Simulation summary

Crystal & Symmetry & Functional & Surface energy [J/m²] \\
\hline
nickel metasilicate(1 1 0) surface & C2/c & DFT-r2SCAN & 1.04 \\